Compound & Symmetry & System & Method & Result \\
\hline
KNaGa2O4 & Pc & Zn on Ga's site & derived from HSE06, and from the study of a defect (r2SCAN, against HSE06's band edges, with one trapped carrier's self-interaction removed) & distance of the dopant's acceptor level from the nearer band edge 1.98 eV \\
Rb6Al3H4F11 & Pmmm, No. 47 & - & DFT (r2SCAN) & magnetic moment 0.00 μB/atom \\
Co3Ni4ZnGa4 & P4/mmm & neutral Co vacancy & DFT (r2SCAN) & change of the net moment by a vacancy -1.85 μB \\
Ag2Hg2SiS5 & P-4 & - & DFT (r2SCAN) & density 5.78 g/cm³; energy above competing phases 33 meV/atom; cohesive energy 2.95 eV/atom \\